{"compound": "m-zirconia", "system": "Hf substituting for Zr next to N substituting for O, charge 0, spin 1/2, on the O site with 3 Zr at a mean 2.09 Å, about C1 symmetry, nucleus: Zr with 6 O at 2.07 to 2.28 Å and 1 N at 2.12 Å, 2.12 Å from the atom with the most spin", "method": "DD-PBE0 on HSE06 geometries", "remark": "this charge is never the stable one", "⁹¹Zr quadrupole coupling constant CQ [MHz]": -22.3, "spin density integrated over the atom's Voronoi cell [electrons]": 0.006}